Calculated properties

With LDA, we obtain for Sr₂NbSnO₆ in P4/mmm, No. 123 a density of states within about 0.2 eV of the Fermi level of 0.324 states/eV per atom. With PBE+U, we obtain for Sr4MnVO8 in Cmmm a largest spin moment on one atom of 3.810 μB. Calculations on KO4I in F-43m with LAK yield a calculated smallest direct gap of 2.565 eV. With r²SCAN, we obtain for hcp Ru in P63/mmc a density of states within about 0.2 eV of the Fermi level of 0.758 states/eV per atom and a mean Fermi velocity of 7.133 10⁵ m/s. With GGA-PBEsol, we obtain for TaNbS8 in P422 (+1.2% shear strain between [100] and [001]) a density of states within about 0.2 eV of the Fermi level of 0.246 states/eV per atom, an energy relative to the unstrained cell of 0.345 meV/atom and a shear stress of 0.505 GPa. With GGA-PBE, we obtain for Yb₃SnO in Pm3̄m, No. 221 an energy of formation of -1.54 eV per atom. With GGA-PBEsol, we obtain for Ba2F2ClI in P4mm (-1% uniaxial strain along [110]) a calculated band gap of 4.29 eV. Calculations on a sheet of Hf3VSe8 (+1.6% biaxial strain in its plane) with GGA-PBEsol (remark: doubtful: the average over energy may be far from the value at the Fermi level itself, and can even change the other way) yield a density of states within about 0.2 eV of the Fermi level of 0.507 states/eV per atom. With GFN1-xTB (tight binding), we obtain for Ge9Si in R3m (+1.2% biaxial strain in the (0001) plane) an energy relative to the unstrained cell of 2.883 meV/atom and a mean in-plane stress, positive in tension of 1.563 GPa. With PBE+U, we obtain for Cs₂Bi₂Cr₂O₇ in C2/m, No. 12 a lattice constant a of 10.34 Å, a lattice constant b of 6.427 Å, a lattice constant c of 8.935 Å and a β of the conventional cell of 90.60 °. Calculations on ordered ZnS₀.₇₅Te₀.₂₅ in Cm, No. 8 (at p = 4 GPa) with GGA-PBE yield a volume of 21.1 Å³ per atom. With r²SCAN, we obtain for alpha-YAl₃ (-1.2% biaxial strain parallel to (0001)) a volume of 19.2 Å³ per atom. Calculations on wurtzite GaP in P6₃mc, No. 186 with r²SCAN (remark: doubtful: it includes the strain energy of another functional's geometry) yield an energy of formation of -0.50 eV per atom. When GaP (F-43m) is measured, the formation enthalpy is -24 kcal/mol (298 K). With PBE+D3(BJ), we obtain for In₄TeSe₂S in P3m1, No. 156 (ordered, space group P3m1, 12% unlike pairs) an energy relative to the P3m1 order with 0% unlike pairs of -0.380 meV/atom. Calculations on Co3Pt2Cu3 in P-4m2 (+2.25% uniaxial strain along [001]) with GGA-PBE yield a density of states within about 0.2 eV of the Fermi level of 1.046 states/eV per atom, a spin polarisation near the Fermi level of -62.90 % and a largest spin moment on one atom of 1.774 μB. With GFN1-xTB (tight binding), we obtain for CoNi₃Si₈ in P4/mmm, No. 123 a volume of 14.6 Å³ per atom. Calculations on SrPbTi2O6 in P4/mmm (-3% uniaxial strain along [001], other dimensions held) with r²SCAN (remark: doubtful) yield a mean electron mass of 0.68 electron masses. With HSE06@PBE, we obtain for In₄Al₄As₇Sb in Pm, No. 6 a calculated smallest direct gap of 0.911 eV. Calculations on CoCu₂Ni in P3m1, No. 156 with PET-OMat-S (machine-learned potential) yield an elastic constant C44 of 50.83 GPa, a Poisson's ratio (Hill average) of 0.328, a longitudinal speed of sound in a polycrystal of 5.320 km/s, a transverse speed of sound in a polycrystal of 2.694 km/s and an elastic Debye temperature of 400.6 K. Calculations on B2 MgSc in Pm-3m (+1.6% uniaxial strain along [110], other dimensions held) with PET-MAD-S 1.6 (machine-learned potential) yield an energy relative to the unstrained cell of 2.108 meV/atom and a uniaxial stress, positive in tension of 1.768 GPa. Calculations on CoPdGe in P3m1, No. 156 with GGA-PBE yield a density of states within about 0.2 eV of the Fermi level of 0.876 states/eV per atom, a mean Fermi velocity of 2.820 10⁵ m/s, a spin polarisation near the Fermi level of -32.97 %, a largest spin moment on one atom of 1.092 μB, a Drude plasma energy (mean over directions) of 4.372 eV and a Drude plasma energy (in the basal plane) of 4.468 eV. Calculations on Sb₃AsSe₃ in R3m, No. 160 (-1.2% uniaxial strain parallel to [11̄00]) with r2SCAN+rVV10 yield a volume of 31.1 Å³ per atom. With revPBE, we obtain for NbMoO₅ in I4mm, No. 107 a density of states within about 0.2 eV of the Fermi level of 0.293 states/eV per atom. Calculations on SnSSe in C2, No. 5 (C2-type ordering) with LDA (remark: doubtful: it includes the strain energy of another functional's geometry) yield an energy of formation of -0.29 eV per atom.